According to HSE06+SOC, p-type carriers in Ba₂LaSnS₅ in Cmc2₁ has a Seebeck coefficient at 900 K (doping 1e+18 per cm³) of 4 μV/K, a Seebeck coefficient at 900 K (doping 1e+19 per cm³) of 4 μV/K, a Seebeck coefficient at 900 K (doping 1e+20 per cm³) of 3 μV/K and a Seebeck coefficient at 900 K (doping 1e+21 per cm³) of -6 μV/K.
According to r2SCAN+SOC, electron carriers in As₂Te₅ in C2/m (remark: The undoped crystal's own electrons and holes change the coefficient by 10 μV/K or more up to 10²⁰ per cm³ at 300 K, up to 10²⁰ at 600 K and up to 10²⁰ at 900 K, and the second set's often at heavier doping and lower temperature too. Those values, of which some even have their sign reversed, hang on the overlap, and on giving electrons and holes the same relaxation time. r2SCAN can close a real gap. HSE06 gives these bands no gap) has a Seebeck coefficient at 900 K (doping 1e+18 per cm³) of -28 μV/K, a Seebeck coefficient at 900 K (doping 1e+19 per cm³) of -32 μV/K, a Seebeck coefficient at 900 K (doping 1e+20 per cm³) of -70 μV/K and a Seebeck coefficient at 900 K (doping 1e+21 per cm³) of -90 μV/K.